formula  symmetry  functional  remark  magnetic moment per atom [μ_B/atom]
Cd12Zn4TeSe15  R3m  r2SCAN+rVV10  -  0.00
TlScS2  P6_3/mmc  r2SCAN  -  0.00
NbPt8  I4/mmm  r2SCAN  -  0.00
CaRh2Ge2  I4/mmm  r2SCAN  -  0.00
Ca2Mo3O8  Cm  r2SCAN  -  0.00
AlAsSe3  Cmc2_1  rev-vdW-DF2  -  0.00
Cu2BeGeSe4  I-42m  HSE06  -  0.00
Li4HfS4  I-42m  r2SCAN  -  0.00
Ni2AlSi3  P-4m2  r2SCAN  -  0.00
Ga15Sn8TaO32  P1  r2SCAN  -  0.00
tungsten trioxide  R3c  r2SCAN+rVV10  -  0.00
BCAO  R-3  r2SCAN  the magnetic order is undecided  0.46